Calculated properties

HSE06 predicts that the (110) surface of MgCd₄O₅ (I4/mmm) (9.3 Å thick) has a surface energy γ of 0.56 J/m2.
HSE06 predicts that LiTaO2 (P63/mmc) has a calculated band-gap energy of 2.70 eV.
vdW-DF3-opt1 gives rhombohedral Al₄C₃ a calculated largest eigenvalue gap in the neighborhood of the Fermi level of 1.341 eV and a calculated E_gap (HOMO-LUMO) of 1.341 eV. Measurements on it find a band gap of 3.0 eV (approximate value).
HISS gives Cd substituting for Ga (site 2 of 3) in Mg2NiGa8 (Cmmm) (1 in 24) a density of electronic states g(E) within roughly 0.4 eV on either side of the Fermi level of 0.287 states/eV per atom.
r2SCAN gives a Ga-on-Al substitution in MnIr₃Al₂ (P3̄m1) (substitution level 1/12) a density of electronic states g(E) within roughly 0.4 eV on either side of the Fermi level of 0.307 states/eV per atom, a spin polarization near EF of 58.19 %, a cell spin magnetic moment of 25.17 Bohr magnetons and a largest local spin magnetic moment μ_spin of 3.808 Bohr magnetons.
HSE06 predicts that the (010) surface of Pd2Ni3GeSi3 (Amm2) (10.7 Å film) (remark: doubtful: it includes the strain energy of another functional's geometry) has a surface energy γ of 1.39 J/m2.
HSE06 predicts that a neutral Se vacancy in Cd2SSe (I41/amd) (32-atom cell, from the pure elements) (remark: doubtful: it includes the strain energy of another functional's geometry) has a formation energy of 2.43 eV.
PBEsol predicts that Fr4K2ICl5 (P-3m1) has a ΔEf of -1.87 eV atom⁻¹.